A neutral H interstitial in BaPtBiO6 (P312) (27-atom cell, from the pure elements) was studied in SevenNet-l3i5 (machine-learned potential), where its formation energy equals -1.4 eV.
A neutral Zr-on-Hf antisite defect (Zr_Hf) (5-fold site) in a sheet of ZrHf4S8Te2 (30-atom cell, chemical potentials of the pure elements) was studied in LDA (remark: doubtful: it includes the strain energy of another functional's geometry), where its formation energy equals 0.0 eV.
Neutral interstitial Xe (Xe_i) in La8Si5As (I-4) (28-atom cell, chemical potentials of the pure elements) was studied in PBEsol, where its formation energy equals 3.1 eV.
Within HSE06, a neutral Pt-on-Ir antisite (4-fold site) in Sr2Ir3PtGa4 (P-4m2) (30-atom cell, from the pure elements) (remark: doubtful: it includes the strain energy of another functional's geometry) is found to have a formation energy of -0.7 eV.
Within r²SCAN, a neutral Si vacancy in HfPt2Si2 (I4/mmm) (25-atom cell, from the pure elements) is found to have a formation energy of 0.9 eV.
Within PBEsol, the neutral W vacancy (Vac_W) in W2V11 (R-3m) (W-rich limit, 52-atom supercell) is found to have a formation energy of 5.8 eV.
A neutral Pt-on-Fe antisite in Fe4Pt4Ni5 (P-1) (26-atom cell, from the pure elements) was studied in HSE06 (remark: doubtful: it includes the strain energy of another functional's geometry), where its formation energy equals 0.6 eV.
Within optB88-vdW, a neutral Ge-on-Ru antisite defect (Ge_Ru) in GaZn2Ru4Ge (P4/mmm) (32-atom cell, chemical potentials of the pure elements) (remark: doubtful: it includes the strain energy of another functional's geometry) is found to have a formation energy of 1.0 eV.
A neutral Si-on-Sn antisite defect (Si_Sn) (site 2 of 2) in SnSi5 (P3m1) (Sn-rich limit, 36-atom supercell) was studied in OFR2 (remark: doubtful: it includes the strain energy of another functional's geometry), where its formation energy equals -0.7 eV.
Within LDA+SOC, a neutral Hf-on-Mg antisite defect (Hf_Mg) (site 1 of 3) in Au6HfMg5 (P-1) (24-atom cell, chemical potentials of the pure elements) (remark: doubtful: it includes the strain energy of another functional's geometry) is found to have a formation energy of 0.3 eV.
The neutral Se vacancy (V_Se) (site 4 of 8) in TiZrHf2Se8 (P3m1) (36-atom cell, chemical potentials of the pure elements) was studied in rVV10, where its formation energy equals 3.4 eV.
Within r²SCAN, the neutral N vacancy (V_N) (next to 1 Cr, 1 Ti and 4 Zr) in CrTi2Zr2N5 (I4/mmm) (50-atom cell, chemical potentials of the pure elements) is found to have a formation energy of 3.1 eV.
Within SevenNet-0 (machine-learned potential), the neutral Zr vacancy (V_Zr) in Ti3Zr2C5 (R-3m) (40-atom cell, chemical potentials of the pure elements) is found to have a formation energy of 6.8 eV.
Within HSE06, a neutral Nb vacancy in Ti2NbPd (P4/mmm) (32-atom cell, from the pure elements) (remark: doubtful: it includes the strain energy of another functional's geometry) is found to have a formation energy of 2.8 eV.
Within PBEsol, a neutral K vacancy (site 2 of 2) in K3Ta2PbO9 (P-3m1) (30-atom cell, from the pure elements) is found to have a formation energy of 4.8 eV.
Within optB88-vdW, a neutral Ag interstitial (Ag_i) in Ag6Sr2Ba (P6/mmm) (27-atom cell, chemical potentials of the pure elements) (remark: doubtful: it includes the strain energy of another functional's geometry) is found to have a formation energy of 0.5 eV.
Within r²SCAN, the neutral Ti vacancy (V_Ti) in SnZnTi2 (P4/mmm) (32-atom cell, chemical potentials of the pure elements) is found to have a formation energy of 1.5 eV.
Neutral interstitial B (B_i) in Au3Pd2La2 (C2/m) (28-atom cell, chemical potentials of the pure elements) was studied in r²SCAN+D3(BJ), where its formation energy equals 1.6 eV.
Within SevenNet-0 (machine-learned potential), the neutral Pb vacancy (V_Pb) (site 3 of 3) in Pb3TeO4I2 (C2) (30-atom cell, chemical potentials of the pure elements) is found to have a formation energy of 2.3 eV.
A neutral Ag vacancy in Ag4SnBi (F-43m) (24-atom cell, from the pure elements) was studied in r²SCAN, where its formation energy equals 0.5 eV.
Within r²SCAN+D3(BJ), a neutral Ti vacancy (site 2 of 2) in Ti3C2O (C2/m) (36-atom cell, from the pure elements) is found to have a formation energy of 5.1 eV.
Within r²SCAN+rVV10, a neutral C interstitial in Pt3Ag (P-6m2) (36-atom cell, Pt-rich) (remark: doubtful: it includes the strain energy of another functional's geometry) is found to have a formation energy of 1.3 eV.
Neutral interstitial O (O_i) in IrTa7 (Pm-3) (Ir-rich limit, 32-atom supercell) was studied in HSE06 (remark: doubtful: it includes the strain energy of another functional's geometry), where its formation energy equals -2.1 eV.
The neutral In vacancy (V_In) (site 3 of 7) in GaIn7PAs7 (P1) (32-atom cell, chemical potentials of the pure elements) was studied in r²SCAN, where its formation energy equals 3.7 eV.
The neutral Si vacancy (V_Si) in SrBaSi (F-43m) (24-atom cell, chemical potentials of the pure elements) was studied in MACE-MPA-0 (machine-learned potential), where its formation energy equals 1.3 eV.
Within OFR2, a neutral Mg-on-Ru antisite defect (Mg_Ru) in SnRuMg2 (P6_3/mmc) (32-atom cell, chemical potentials of the pure elements) (remark: doubtful: it includes the strain energy of another functional's geometry) is found to have a formation energy of 0.6 eV.
Within TPSS, a neutral Mo-on-W antisite in WMoAs2Br2 (P3m1) (24-atom cell, from the pure elements) (remark: doubtful: it includes the strain energy of another functional's geometry) is found to have a formation energy of -0.6 eV.
Within PBEsol, a neutral Cs interstitial (Cs_i) in Cs2Te3 (Immm) (Cs-rich limit, 35-atom supercell) is found to have a formation energy of 0.5 eV.
The neutral Te vacancy (V_Te) in Zn4Se3Te (Pmm2) (32-atom cell, chemical potentials of the pure elements) was studied in r²SCAN+rVV10+SOC, where its formation energy equals 2.0 eV.
Within r²SCAN, the neutral Ca vacancy (V_Ca) (8-fold site) in Cu2Ca3O4Br2 (I4/mmm) (33-atom cell, chemical potentials of the pure elements) (remark: doubtful: it includes the strain energy of another functional's geometry) is found to have a formation energy of 7.0 eV.
Within PBEsol, the neutral Ta vacancy (V_Ta) (6-fold site) in InTa3B2 (P6_3/mmc) (36-atom cell, chemical potentials of the pure elements) is found to have a formation energy of 7.9 eV.
The neutral Ti vacancy (V_Ti) (8-fold site) in Rh3Ti5 (P6_3/mcm) (Ti-rich limit, 32-atom supercell) was studied in optPBE-vdW, where its formation energy equals 1.1 eV.